{"formula": "ZrTeSeS", "sg": "P21/m", "case": "(001) surface, ending in Te over Se", "xc": "r2SCAN+rVV10", "perpendicular relaxation of the outermost tellurium atoms away from the slab's central plane [Å]": 0.01}
{"formula": "orthorhombic SrVO₅SeF", "sg": "Pbca", "case": "F-on-O antisite defect, 8c position, (x, y, z) = (0.05, 0.02, 0.37)", "xc": "DD-RSH-CAM", "(+/0) defect level above the top of the valence band [eV]": 1.68, "(+/0) defect level below the bottom of the conduction band [eV]": 4.66}
{"formula": "orthorhombic SnBa₃TeS₄", "sg": "Cmcm", "case": "Te vacancy", "xc": "DFT-HSE06", "remark": "further charges may be stable", "(2+/0) defect level above the top of the valence band [eV]": 0.91, "(2+/0) defect level below the bottom of the conduction band [eV]": 1.85}
{"formula": "monoclinic SnHgCu₂SeS₃", "sg": "Cm", "case": "substitutional Er impurity at the Hg site", "xc": "DFT-HSE06", "remark": "4f levels left out", "(+/0) defect level above the top of the valence band [eV]": 0.62, "(+/0) defect level below the bottom of the conduction band [eV]": 0.00}
{"formula": "HgTe", "sg": "P3221", "case": "Sb on Te's site, in the growth that favours it most", "xc": "r2SCAN+rVV10 with HSE06 band edges", "formation energy (EF = Eg/2) [eV]": 0.28}
{"formula": "orthorhombic ScY₃O₆", "sg": "Cmc2₁", "case": "O vacancy, site multiplicity 8, Wyckoff letter b, coordinates 0.16, 0.01, 0.27", "xc": "r2SCAN with HSE06 band edges", "number of unpaired electrons (q = +2)": 0.00, "number of unpaired electrons (q = +1)": 1, "number of unpaired electrons (q = 0)": 0.00, "number of unpaired electrons (q = -1)": 1, "number of unpaired electrons (q = -2)": 0.00}
{"formula": "ZnSe", "case": "Bᵢ diffusion, singly positive", "xc": "DFT-HSE06", "migration barrier for 3D percolation [eV]": 0.79}
{"formula": "Fe3Ge", "sg": "Fm-3m", "case": "(100) surface, ending in 2 Fe over FeGe and, on the other side, ending in FeGe over 2 Fe", "xc": "DFT-r2SCAN", "mean specific surface energy [J/m2]": 1.90, "average isotropic surface stress (positive = tensile) [N/m]": 2.6}